Within r2SCAN, a Ga dangling bond (backed by three N) after H addition, near the interface of Si₃N₄ on the polar faces of Al₀.₂₅Ga₀.₇₅N (interface 1: metal-face Al₀.₂₅Ga₀.₇₅N(0001)/Si₃N₄, 0.6 Å into Al₀.₂₅Ga₀.₇₅N) (remark: one site in one model; a lower structure may be missing; a form with H as a separate proton is probably lower; not checked against measurements) is found to have a binding energy of H relative to a free H atom (positive if bound), charge state 0 before and after binding of 3.54 eV and a binding energy relative to an isolated H atom (positive if bound) with the Fermi level at the valence band maximum of Al₀.₂₅Ga₀.₇₅N of 1.35 eV.
Within HISS, the B_Si–H complex near the Si(001)/HfO₂ interface (interface 1 (upper Si(001) against HfO₂) + 0.0 Å into a-HfO₂) (remark: one site in one model; the passivant doesn't stay bonded at the defect; not checked against measurements) is found to have a binding energy of H relative to a free H atom (positive if bound), charge state 0 before and after binding of 3.24 eV, a binding energy of H relative to a free H atom (positive if bound), charge state -1 before and after binding of 1.43 eV and a H detachment energy to a free atom (electron chemical potential at the Si conduction band bottom, positive if bound) of 2.52 eV.
substitutional Al on the Si site with added H near the SiO₂/4H-SiC{0001} interface (distance from interface 1 0.6 Å, within 4H-SiC, (0001) Si-face in contact with SiO₂) was studied in HSE06 (remark: one site in one model; its depth differs with its charge; not checked against measurements), where its binding energy of H relative to a free H atom (positive if bound), charge state 0 before and after binding equals 3.78 eV, its H binding energy E_b (vs. free atom, positive = bound, E_F at the 4H-SiC VBM) equals 3.78 eV, its H removal energy referenced to the free atom at E_F = (E_c + E_v)/2 of 4H-SiC (positive if bound) equals 2.48 eV and its BE w.r.t. free H atom (positive = bound, E_F at 4H-SiC CB edge) equals 0.92 eV.
N on O's site with added H near the interface of amorphous Al2O3 on β-Ga2O3(-201) (interface 1, 1.1 Å deep in β-Ga₂O₃) was studied in HSE06 (remark: one site in one model; the passivant doesn't stay bonded at the defect; its depth differs with its charge; not checked against measurements), where its binding energy of H relative to a free H atom (positive if bound), charge state +1 before and after binding equals 3.74 eV.
Within HSE06, O vacancy with added H near the amorphous Al₂O₃/amorphous SiO₂ interface (in the amorphous Al₂O₃, 1.2 Å away from interface 2) (remark: one site in one model; a lower structure may be missing; the passivant doesn't stay bonded at the defect; includes a wider rearrangement of the stack; not checked against measurements) is found to have a binding energy of H relative to a free H atom (positive if bound), charge state +2 before and after binding of 1.39 eV.
N_Si–H near the SiO₂-on-Si(001) interface, model 2 (in the amorphous SiO₂, 0.8 Å away from interface 1) was studied in HISS (remark: one site in one model; includes a wider rearrangement of the stack; not checked against measurements), where its binding energy of H relative to a free H atom (positive if bound), charge state -1 before and after binding equals 1.33 eV.
Within HISS, C_O with added H near the a-HfO₂/a-In₃GaZn₂O₈ interface (in the amorphous In₃GaZn₂O₈, 2.5 Å away from interface 1) (remark: one site in one model; not checked against measurements) is found to have a binding energy of H relative to a free H atom (positive if bound), charge state -1 before and after binding of 4.27 eV.
Within HISS, an H-decorated V_Si near the Si₂N₂O/Si(001) interface (in the silicon, 3.5 Å away from interface 1) (remark: one site in one model; a broken-symmetry spin state; not checked against measurements) is found to have a binding energy of H relative to a free H atom (positive if bound), charge state +1 before and after binding of 3.32 eV, a binding energy of H relative to a free H atom (positive if bound), charge state 0 before and after binding of 3.38 eV, a binding energy relative to an isolated H atom with the Fermi level at the Si valence band maximum (positive = bound) of 3.32 eV and an energy gained on binding a free hydrogen atom when the Fermi level lies at silicon mid-gap of 3.38 eV.
F on N's site with added H near the interface of Si3N4 on the polar faces of GaN (Si₃N₄/GaN interface 1, gallium-polar (0001) orientation of the GaN, 1.2 Å into the GaN) was studied in HISS (remark: one site in one model; includes a wider rearrangement of the stack; its rebonding leaves an atom further out short of a bond; not checked against measurements), where its binding energy of H relative to a free H atom (positive if bound), charge state 0 before and after binding equals 0.73 eV.
N_O with added H near the a-SiO₂/a-InGaZnO₄ interface (in the amorphous InGaZnO₄, 1.1 Å away from interface 2) was studied in HISS (remark: one site in one model; includes a wider rearrangement of the stack; an unsure charge correction; the passivant doesn't stay bonded at the defect; not checked against measurements), where its binding energy E_b referenced to an isolated H atom, positive for a bound state, for the Fermi level at the valence band maximum of amorphous InGaZnO₄ equals 5.03 eV.
Within r2SCAN, a Si vacancy with added H near the interface of HfO2/SiO2 on Si(001) (3.0 Å below the upper SiO₂/Si(001) interface (interface 1), in the Si) (remark: one site in one model; not checked against measurements) is found to have a binding energy of H relative to a free H atom (positive if bound), charge state -2 before and after binding of 2.92 eV and a H detachment energy to a free atom (electron chemical potential at the Si conduction band bottom, positive if bound) of 3.09 eV.
C_O with added H near the a-HfO₂/a-InGaZnO₄ interface (in the amorphous InGaZnO₄, 1.0 Å away from interface 2) was studied in HSE06 (remark: one site in one model; the passivant doesn't stay bonded at the defect; includes a wider rearrangement of the stack; not checked against measurements), where its binding energy of H relative to a free H atom (positive if bound), charge state +4 before and after binding equals 1.71 eV.